1. RbGdCuS3 (Cmcm, orthorhombic): r²SCAN+rVV10 Cu–S nearest-neighbor distance 2.28 Å, Gd–S nearest-neighbor distance 2.72 Å, Rb–S nearest-neighbor distance 3.36 Å